DFT results

Task: estimate the HSE06 on r²SCAN geometries result for an O atom (bonded to 2 In and 1 Zn; 3.97 Å from the defect) at interstitial H (charge -1; as a hydroxyl; nearest metals Ga at 2.6 Å, Zn at 2.6 Å, Zn at 2.8 Å, In at 2.9 Å and In at 3.1 Å) in a-InGaZnO₄ (remark: such values missed their lab check; a learned potential made the glass; metals trap two of the electrons, and in HSE06 such forms are almost never as stable as charge +1).
Answer: quadrupole coupling C_Q of ¹⁷O 5.66 MHz